formula & case & functional & remark & O K-edge absorption onset shift relative to the same atom without the defect [eV] & ΔE_centroid (O K-edge XAS, relative to the same atom without the defect) [eV] \\
\hline
amorphous 1:3:2 indium-gallium-zinc oxide & O atom (neighbours Ga at 1.82 Å (which has 4 O), Zn at 1.87 Å (4 O), Ga at 1.88 Å (3 O); 3.06 Å from the defect) at an O vacancy (charge 0; the missing O was bonded to 3 Ga; nearest metals Ga at 1.4 Å, Ga at 1.7 Å, Ga at 1.9 Å, Zn at 3.5 Å and Zn at 3.5 Å) & LAK with a full core hole on r2SCAN geometries & such values missed their lab check; a learned potential made the glass & -0.58 & 0.11 \\